compound  space group  case  method  remark  result
aqueous conversion of [Fe(C5H7O2)(OH)(H2O)2] (distorted trigonal bipyramidal, quintet, ligand bound by 2 carbonyl O) to [Fe(C5H7O2)(OH)(H2O)] (tetrahedral, quintet, ligand bound by 2 carbonyl O)  -  balanced by liquid water; ligand, in any protonation state: acetylacetonate  LC-ωPBE-D3(BJ)/SMD//B3LYP-D4 with no outer waters  not checked against measurements  ΔG°(25 °C) -3.9 kJ/mol
NbSi2  P6222  V migration by the vacancy mechanism, on Nb's site, paired with a vacancy of Nb  PBEsol on r2SCAN geometries  not checked against measurements; an upper bound; activation energies built on it missed their lab check  energy barrier for migration parallel to [001] 4.96 eV; upper bound on the barrier to 3D long-range migration, Em 5.08 eV; highest transition-state energy among the impurity hops, referenced to the ground-state impurity–vacancy complex 4.56 eV
ferroelectric orthorhombic HfO2  -  Sc_Hf-F_O pair, charge -1, spin 1/2, on the O site with 3 Hf at a mean 2.10 Å, about C1 symmetry, nucleus: Hf with 7 O at 2.06 to 2.25 Å, 3.44 Å from the atom with the most spin  DD-PBE0 on HSE06 geometries  hardly checked against measurements for such a metal; this charge is never the stable one; the electron may be partly the host's own; the orbital term is left out, and may be large; the isotropic part lacks core polarization  ¹⁷⁷Hf isotropic hyperfine parameter a_iso -9.06 MHz; ¹⁷⁷Hf anisotropic hyperfine parameter b (A∥ = a + 2b) 1.93 MHz
diamond-cubic Ge  Fd-3m  S on Ge's site next to interstitial F, at the measured lattice, charge -1, atom: S with 2 Ge at 2.28 Å and 1 F at 2.78 Å, part of the defect  PBEsol ΔSCF on r2SCAN geometries  such values missed their lab check, which had only other elements; one k-point can split like atoms by about 0.3 eV; less sure, as charge may have moved towards the hole  S 2p binding energy minus that of sulfur substituting for germanium in charge state 0 -0.89 eV